Calculated properties

revTPSS gives Y4Ge3 (I-43d, #220) an atomic volume of 24.2 Å^3/atom. r2SCAN gives the (11-1) surface of MgIrO4 (P2/c) a surface energy σ of 1.00 J/m2. a search for surface states (r²SCAN) gives Bi2Zr4O11 (C2/c, #15) a calculated in-gap extent of unoccupied surface states below the bulk CBM of 0.00 eV, a calculated band gap narrowing due to occupied surface states of 0.25 eV and a calculated portion of the bandgap spanned by surface states of 0.25 eV. r2SCAN gives the (110) surface of half-Heusler lithium zinc arsenide an adsorption energy of intact H2 (r²SCAN) of -0.09 eV. r²SCAN+rVV10 predicts that La2TeI2 (R-3m) has an atomic volume of 38.6 Å^3/atom. r2SCAN predicts that the (11-23) surface of Ce2NiRh3 (R-3m) has a surface energy σ of 1.38 J/m2. r²SCAN+rVV10 gives Cu8Ge3 (P21/m, #11) a net magnetization of 0.00 μ_B/atom. r2SCAN predicts that the (10-11) surface of Ti2GaO (P63/mmc, #194) has an E_vac − EF of 3.72 eV. r²SCAN+rVV10 predicts that the (001) surface of Cu4HfTe4 (I-42m, #121) has a surface energy σ of 0.60 J/m2. r2SCAN gives Cu2MnSn (Fm-3m) a net magnetization of 1.03 μ_B/atom. Experimentally, it has a saturation moment per atom of 1.03 μB (L21, spontaneous magnetisation at 4.2 or 5 K). r2SCAN predicts that Sm2Cu5Al5 (Pmmm, #47) has a mass density of 6.36 g/cm³, an energy relative to competing phases of -14 meV/atom and a Fermi-level density of states of 0.29 per eV per atom. r²SCAN+rVV10 predicts that Ag3Hg2In3Se8 (P-4) has a heat of formation of -0.43 eV/atom.